Computed values

Crystal & Case & Functional & Remark & Solution energy (taking up bixbyite Dy2O3 and giving off rutile TiO2) [eV per Dy] & Change in vacuum-level discontinuity on dopant incorporation (surface near the dopants minus remote surface) [eV] \\
\hline
freestanding (110)-oriented rutile TiO$_2$ (P42/mnm) film 6 cation layers thick & 2×1 supercell, non-passivated, 2 Dy_Ti and 1 V_O in each 38 Å² cell, dopants placed in the outermost cation layer & r2SCAN on r2SCAN+rVV10 geometries & not checked against measurements; includes a lasting rearrangement of the host & 0.380 & -0.51 \\